Computed values

| crystal | space group | case | theory | remark | result |
|---|---|---|---|---|---|
| monoclinic La2MnRh4B4 (lanthanum manganese rhodium boride) | C2/m, No. 12 | - | MACE-MPA-0 (machine-learned potential) | - | shear modulus (Hill average) 66.37 GPa; Young's modulus (Hill average) 175.2 GPa; highest zone-centre vibration of the computed cell 647.1 cm⁻¹; energy of mixing from La2Mn5B4 and La2Rh5B4 in the Fmmm structure 33.2 meV/atom; Poisson's ratio (Hill average) 0.320; longitudinal speed of sound in a polycrystal 5.513 km/s |
| In3NP2 | Imm2 | (010) surface, 11.9 Å film | DFT (r2SCAN) | - | electron affinity 5.09 eV |
| cubic Y2C (diyttrium carbide) | Fd-3m, No. 227 | (001) surface, slab thickness = 5.1 Å | r2SCAN+SOC | - | surface energy 0.92 J/m² |
| La3Zn2Al | P4/mmm | (110) surface, 7.8 Å film | r2SCAN+SOC | doubtful | density of states within about 0.2 eV of the Fermi level 0.776 states/eV per atom |
| monoclinic ZrNbO4 (zirconium niobium oxide) | C2/m, No. 12 | (001) surface, slab thickness = 12.8 Å | hybrid DFT (HSE06) | doubtful: a missing or small moment may come from starting with too little spin, or none | computed band gap 0.00 eV |
| Zr3Ta2Ti3Si8 | Pm | - | HSE12s | - | density of states within about 0.4 eV of the Fermi level 0.395 states/eV per atom |
| hexagonal FePt2 intermetallic | P6_3/mmc, No. 194 | (11-20) surface, slab thickness = 8.6 Å | DFT (LDA) | doubtful | spin polarisation near the Fermi level -54.08 % |
| monoclinic HfCu2SSe2 | C2/m, No. 12 | (001) surface, slab thickness = 13.3 Å | r2SCAN+D3(BJ) | doubtful: it includes the strain energy of another functional's geometry | surface energy 0.60 J/m² |
| AuAlS2 | P2/c | (010) surface, 3.5 Å film | mTASK | - | ionization energy 5.33 eV |
| tetragonal ZrVAg intermetallic | P4/nmm, No. 129 | Mo_V, on 1 of 8 sublattice sites | r2SCAN+SOC | doubtful: it includes the strain energy of another functional's geometry | substitution energy -0.25 eV |
| monoclinic SrCuZn3 intermetallic | C2/c, No. 15 | Ba_Sr, on 1 of 6 sublattice sites | MACE-MPA-0 (machine-learned potential) | - | substitution energy 0.23 eV |
| monoclinic MgZn5O6 (magnesium zinc oxide) | P2, No. 3 | Cu_Zn (site 1 of 3), on 1 of 10 sublattice sites | DFT (r2SCAN) | - | computed widest gap near the Fermi level 0.427 eV; computed gap between filled and empty levels 0.427 eV |
| Y4Co2InGa3 | Cm | - | PET-OMat-S (machine-learned potential) | - | formation energy -0.49 eV per atom |
| La2Si2O7 | C2/m | - | DFT (r2SCAN) | doubtful | hole mass (harmonic mean over directions) 2.309 m_e |
| monoclinic Sr3Mg2As4 (strontium magnesium arsenide) | C2/m, No. 12 | - | PET-OMat-S (machine-learned potential) | - | elastic Debye temperature 275.7 K |
| monoclinic Zn3Se2Te | Cc, No. 9 | - | HSE12 | - | electron effective mass 0.13 electron masses |